First-principles data

[r2SCAN+rVV10] (101)-oriented alpha-cristobalite SiO₂ with 4.9 Q3 Si-OH surface sites per nm², band of the antisymmetric Hf-Cl stretch of Cl bonded to Hf (mixed with the skeletal bend at Si bonded to four O; 2 modes per cell) at the reacting site after the step Si-O-H* + HfCl4 → Si-O-HfCl3* + HCl (earlier: SiCl4 binds at O-H and loses Cl as HCl, then H2O replaces the grafted group's Cl with OH, releasing HCl (three times)), 1.6 nm² cell (remark: such values missed their lab check in r2SCAN+rVV10; the product may have lower forms; less sure, as it couples to atoms that were held): minimum harmonic wavenumber among the band's modes = 340 cm-1, ω_harm (highest mode of the band) = 344 cm-1
[r2SCAN+rVV10] otherwise H-covered Si(111), band of the bend of SiH bonded to three Si (4 modes per cell) beside the reacting site before the step SiH2Cl2(g) → SiHCl2* + H* (at two neighbouring top atoms (bare Si and bare Si)), 1.2 nm² cell: minimum harmonic wavenumber among the band's modes = 624 cm-1, ω_harm (highest mode of the band) = 633 cm-1